Simulation summary

Crystal & Space group & System & Functional & Remark & Result \\
\hline
sapphire (aluminum oxide) & - & aluminum-site silicon, M_tot = 1 μ_B at q = -2, M_tot = 0 μ_B at q = -3 & HSE06 hybrid DFT & one vibration describes it poorly; such values missed their lab check & S_HR in charge state -2, from the geometry of charge state -3 57; effective phonon energy at charge -2, -2/-3 configuration coordinate 42 meV; S_HR in charge state -3, from the geometry of charge state -2 36; effective phonon energy at charge -3, -2/-3 configuration coordinate 38 meV; emission linewidth at 0 K for hole capture by the -3 charge state 0.61 eV \\
α-quartz silicon dioxide & - & complex formed by silicon-site magnesium and silicon-site phosphorus, M_tot = 1 μ_B at q = -2, M_tot = 0 μ_B at q = -3 & DD-r²SCAN & one charge is never the lowest (negative U); the pair isn't bound at some charges; an unsure charge correction; one vibration describes it poorly; such values missed their lab check & S_HR in charge state -2, from the geometry of charge state -3 58; effective phonon energy at charge -2, -2/-3 configuration coordinate 50 meV; S_HR in charge state -3, from the geometry of charge state -2 47; effective phonon energy at charge -3, -2/-3 configuration coordinate 61 meV; emission linewidth at 0 K for hole capture by the -3 charge state 0.53 eV \\
beta-silicon nitride & - & complex formed by silicon on the nitrogen site and a hydrogen interstitial, on N bonded to 3 Si at 1.74 Å on average, magnetization 0 μB per cell at charge 0 and 1 μB per cell at charge -1 & r2SCAN meta-GGA & one charge is never the lowest (negative U); one vibration describes it poorly; from an extrapolated curve; such values missed their lab check & S_HR in charge state -1, from the geometry of charge state 0 23 \\
wurtzite beryllia & P6_3mc, no. 186 & beryllium-site boron, M_tot = 0 μ_B at q = +1, M_tot = 1 μ_B at q = 0 & HISS & one charge is never the lowest (negative U); one vibration describes it poorly; such values missed their lab check & S_HR in charge state +1, from the geometry of charge state 0 35; effective phonon energy at charge +1, +1/0 configuration coordinate 111 meV; effective phonon energy at charge 0, +1/0 configuration coordinate 75 meV; emission linewidth at 0 K for hole capture by the 0 charge state 1.00 eV \\